Simulation summary

According to DFT-r2SCAN, Dy4OsIn (F-43m, No. 216) (remark: 4f moments left out) has a net spin moment of 0.0 μ_B/atom.
According to DFT-r2SCAN, Hf5TiO12 (P1) has a net spin moment of 0.0 μ_B/atom.
At the DFT-r2SCAN level, NiCu4Ge (P4/nmm, No. 129) shows a theoretical band gap Eg of 0.0 eV.
At the HSE06 with spin-orbit coupling level, CsMgBi (Cmcm, No. 63) shows a theoretical band gap Eg of 0.2 eV.
At the DFT-r2SCAN level, the AgSbO3(11-26) surface (R-3c, No. 167) (remark: may be polar) shows a surface energy of 1.1 J m⁻².
According to DFT-HSE06, Ba3V2S8 (C2/c, No. 15) has a theoretical min. direct gap of 2.14 eV and a theoretical E_gap with SO coupling of 2.14 eV.
According to r2SCAN+rVV10, for its lowest face, Ag10Te (I4/mmm, No. 139) has a surface formation energy per unit area of 0.16 J m⁻² and a work function of 4.65 eV.
According to DFT-HSE06, Zr7Ni8Sn4Sb4 (I-4m2, No. 119) has a theoretical E_gap with SO coupling of 0.70 eV.
According to r2SCAN+rVV10, Sr2MgN2 (I4/mmm) has a crystal density of 3.79 g/cm³, a signed distance to the hull of all other phases (positive above) of 145 meV atom⁻¹ and a cohesive energy of 3.74 eV/atom.
According to DFT-r2SCAN, YGa6 (P4/nbm, No. 125) has an E_f of -0.3 eV/atom.
At the DFT-r2SCAN level, Na2Pd9Hg (P4/mmm, No. 123) shows an average volume per atom of 16 Å³/atom.
At the DFT-r2SCAN level, the La5Th3Ge6(104) surface (Amm2, No. 38) shows a surface energy of 0.9 J m⁻².
At the DD-r2SCANH with spin-orbit coupling level, Cs2ThCl4F2 (C2/m, No. 12) shows a DD-r²SCANH Eg(min. direct) − Eg(fundamental) of 0.05 eV.
At the DFT-r2SCAN level, the (011) surface of AuAl (Pnma) shows a work function φ of 4.2 eV.
According to BEEF-vdW, the O self-interstitial in Ca20Si8O33(CO3)3 (P1, No. 1) has a binding energy of a single interstitial O atom of 0.53 eV, a lattice volume expansion due to a single oxygen interstitial of -7.0 Å3 and a change in total magnetic moment of the cell on adding one O atom of 0.00 μB.
According to DFT-HSE06, LaBiMnO6 (P-31c, No. 163) has a theoretical band gap Eg of 3.6 eV.